Computed values

r2SCAN meta-GGA predicts that RhZnF$_{6}$ (R$\bar{3}$) has an average volume per atom of 12.2 Å³/atom. LAK gives Sr$_{2}$SO$_{5}$ (C2) an average volume per atom of 15.7 Å³/atom. DFT (PBEsol) gives Ga$_{2}$InZnSr (C2) an average volume per atom of 21.6 Å³/atom. r2SCAN meta-GGA predicts that SrSiF (C2/m) has an average volume per atom of 20.1 Å³/atom. HSE06 hybrid DFT predicts that Hf3TiMo2C4N2 (C2) has an average volume per atom of 11.1 Å³/atom. SevenNet-0+D3(BJ) (machine-learned potential) predicts that BiLaO$_{4}$ (C2/c) has an average volume per atom of 14.9 Å³/atom. HSE06 hybrid DFT predicts that SnSiO4 (P63mc) has an average volume per atom of 22.1 Å³/atom. DFT (PBEsol) gives Ir$_{8}$Mg (I4/mmm) an average volume per atom of 14.2 Å³/atom. DFT (PBEsol) predicts that Ir$_{3}$Y (C2/m) has an average volume per atom of 17.2 Å³/atom. PET-OMAD-S+D3(BJ) (machine-learned potential) gives HgMgSi$_{2}$P$_{4}$ (I$\bar{4}$) an average volume per atom of 20.2 Å³/atom. PET-OMAD-S+D3(BJ) (machine-learned potential) gives BiS2 (C2/m) an average volume per atom of 21.7 Å³/atom. DFT (PBEsol) gives Mo$_{4}$Ta$_{2}$BC$_{3}$ (Amm2) an average volume per atom of 11.3 Å³/atom. r2SCAN+rVV10 predicts that Ni$_{2}$CoNaO$_{6}$ (C2/m) has an average volume per atom of 11.0 Å³/atom. r2SCAN meta-GGA predicts that AlIn$_{3}$O$_{6}$ (P$\bar{6}$m2) has an average volume per atom of 12.2 Å³/atom. PET-MAD-S 1.6 (machine-learned potential) gives Ag$_{2}$Ca$_{4}$CN (Amm2) an average volume per atom of 21.2 Å³/atom. DFT (PBEsol) predicts that Sn$_{2}$CdZnO$_{6}$ (R32) has an average volume per atom of 11.9 Å³/atom. r2SCAN meta-GGA gives Cu$_{2}$AgMg$_{3}$ (P4/mmm) an average volume per atom of 16.1 Å³/atom. SevenNet-0 (machine-learned potential) predicts that Ni$_{9}$Y$_{2}$Mg (R3m) has an average volume per atom of 13.9 Å³/atom. r2SCAN meta-GGA gives Au5Cu (Amm2) an average volume per atom of 16.7 Å³/atom. DFT (PBEsol) gives MgCd2ZnO4 (C2/m) an average volume per atom of 11.2 Å³/atom. DFT (PBEsol) gives Cd2GaNO2 (Cmc21) an average volume per atom of 14.4 Å³/atom. r2SCAN meta-GGA predicts that AgPd$_{2}$Sr$_{2}$ (P4/mbm) has an average volume per atom of 24.7 Å³/atom. r2SCAN meta-GGA gives Sn$_{16}$Au$_{2}$PdAg (P2) an average volume per atom of 25.3 Å³/atom. r2SCAN meta-GGA gives Al$_{10}$As$_{8}$BiP (P$\bar{4}$) an average volume per atom of 23.4 Å³/atom. EAM (force field) gives AuPd$_{2}$ (C2/c) an average volume per atom of 15.5 Å³/atom. SOGGA predicts that CeCs$_{2}$IBr$_{5}$ (Cm) has an average volume per atom of 37.6 Å³/atom. DFT (PBEsol) gives Ni$_{2}$PdCo (I$\bar{4}$m2) an average volume per atom of 11.5 Å³/atom. DFT (PBEsol) gives Ni$_{2}$TiZrGe$_{2}$ (P$\bar{4}$m2) an average volume per atom of 15.5 Å³/atom. PET-MAD-S 1.6 (machine-learned potential) gives Al$_{7}$P$_{4}$SbAs$_{2}$ (P1) an average volume per atom of 22.3 Å³/atom. LDA+U gives USOCl$_{2}$ (R3m) an average volume per atom of 23.2 Å³/atom. DFT (PBEsol) gives Fe$_{2}$Si$_{3}$Ge$_{5}$As$_{3}$P$_{5}$ (P1) an average volume per atom of 17.3 Å³/atom. r2SCAN+D3(BJ) gives Sc6Se5S (C2/m) an average volume per atom of 19.7 Å³/atom.